Computed values

wurtzite AlN, B substituting for N (BN), q = +4, off-site relaxation to a geometry resembling B_i + neighboring vacancy by HSE -> distance from B to Al (the 4th nearest Al among the neighbors of B and of its starting site) 2.97 Å, stretching force constant between B and Al (the 4th nearest Al among the neighbors of B and of its starting site) 0.1 eV/Å², distance from B to Al (the 5th nearest Al among the neighbors of B and of its starting site) 4.11 Å, stretching force constant between B and Al (the 5th nearest Al among the neighbors of B and of its starting site) 1.8 eV/Å²